First-principles data

Q: What does DFT-HSE06 give for the complex of O with a Si dangling bond (three Si neighbors) in the vicinity of the Si(001)/Al2O3 interface (d = 0.9 Å into Si, interface 1: upper Si(001)/Al2O3) (remark: one site in one model; the site was built around H, so may be tight; a lower structure may be missing; the passivant also bonds to other atoms; not checked against measurements)?
A: The binding energy (positive if bound) relative to a free O atom (charge -1 before and after) is 6.39 eV, the binding energy (positive if bound) relative to a free O atom (Fermi level at the VBM of Si) is 5.75 eV, the binding energy (positive if bound) relative to a free O atom (Fermi level at mid-gap of Si) is 6.36 eV and the binding energy (positive if bound) relative to a free O atom (Fermi level at the CBM of Si) is 6.39 eV.